{"formula": "Y2CuAl3", "sg": "P63/mmc", "case": "(10-10) surface, 14.3 Å film", "xc": "r²SCAN", "surface energy per unit area [J/m2]": 1.32}
{"formula": "Ti3SiO8", "sg": "P2/m", "case": "Al substituting for Si, 1 in 4", "xc": "r²SCAN", "substitutional energy [eV]": 0.54}
{"formula": "yttrium iridium gallium silicide Y2Ir3GaSi4", "sg": "P-4m2, tetragonal", "case": "neutral Ga on the Ir site (Ga_Ir) (5-fold site), 30 atoms/cell", "xc": "r²SCAN", "average outward movement of the atoms coordinating the defect site [Å]": 0.052, "max. displacement of host atoms [Å]": 0.291}
{"formula": "ordered W0.625Mo0.375(110)", "sg": "P4/mmm, tetragonal", "case": "4.4 Å thick film", "xc": "WC", "vacuum work function [eV]": 4.28}
{"formula": "YAu2Si2", "sg": "I4/mmm", "case": "Sn substituting for Si, 1 in 10", "xc": "GGA-PBEsol", "substitutional energy [eV]": 0.67}
{"formula": "Ba2OsHO6", "sg": "Cm, monoclinic", "case": "neutral O vacancy (V_O) (site 5 of 5), 30 atoms/cell", "xc": "mTASK", "remark": "not the ground state", "cell spin magnetic moment [μB]": 5, "maximum atom-resolved spin moment [μB]": 1.329}
{"formula": "HfZrAg", "sg": "I4mm", "case": "(110) surface, 4.5 Å film", "xc": "r²SCAN+SOC", "computed band gap Eg [eV]": 0.00}
{"formula": "Bi2PoSe2", "sg": "R3m, rhombohedral", "case": "2D form, 2-layer", "xc": "optB86b-vdW", "remark": "doubtful", "electron affinity χ [eV]": 5.88}
{"formula": "IrRhCo2 intermetallic", "sg": "I-4m2, tetragonal", "xc": "PBEsol+DMFT", "largest long-lived d-shell local moment in the paramagnetic state [μB]": 0.654, "largest instantaneous d-electron local moment [μB]": 1.625, "quasiparticle mass renormalisation": 1.783}
{"formula": "CuAg3Cd2Ge2Te8", "sg": "C2, monoclinic", "xc": "PET-MAD-S 1.6+D3(BJ) (machine-learned potential)", "Voigt–Reuss–Hill shear modulus [GPa]": 14.14, "Young's modulus E in the Hill approximation [GPa]": 38.49, "highest phonon frequency at q = 0 for the cell used in the calculation [1/cm]": 223.6, "excess enthalpy over a mechanical mixture of I-42m Cu2CdGeTe4 and I-42m Ag2CdGeTe4 [meV per atom]": 3.017, "Voigt-Reuss-Hill Poisson ratio ν_VRH": 0.361, "longitudinal sound velocity vl (polycrystalline) [km s⁻¹]": 3.295}
{"formula": "Nb2VAu2 intermetallic", "sg": "I4/mmm, tetragonal", "case": "(001) surface plane, 22.8 Å thick film", "xc": "mBEEF", "vacuum work function [eV]": 4.94}
{"formula": "BeAg2SiTe4", "sg": "I-4", "xc": "r²SCAN", "formation energy [eV atom⁻¹]": -0.20}
{"formula": "ordered Hg0.25Zn0.75S", "sg": "Amm2, orthorhombic", "xc": "PET-MAD-S 1.6+D3(BJ) (machine-learned potential)", "Voigt–Reuss–Hill shear modulus [GPa]": 23.53, "Young's modulus E in the Hill approximation [GPa]": 63.66, "Voigt-Reuss-Hill Poisson ratio ν_VRH": 0.352, "longitudinal sound velocity vl (polycrystalline) [km s⁻¹]": 4.437, "S-wave velocity of the polycrystalline material [km s⁻¹]": 2.118, "elastic-constant Debye temperature TD [K]": 258.0}
{"formula": "Ta3Te4", "sg": "P63/m", "case": "(0001) surface, 3.6 Å film", "xc": "HISS", "remark": "doubtful: it includes the strain energy of another functional's geometry", "surface energy per unit area [J/m2]": 0.46}
{"formula": "Zr4RhGa intermetallic", "sg": "I422, tetragonal", "xc": "GGA-PBEsol", "electronic density of states near the Fermi level (within about 0.4 eV) [states/eV per atom]": 1.028}
{"formula": "BaRuIrAs2", "case": "(100) film, about 8 Å thick, with Co for the outermost Ru", "xc": "r²SCAN", "remark": "doubtful", "vacuum work function [eV]": 3.58}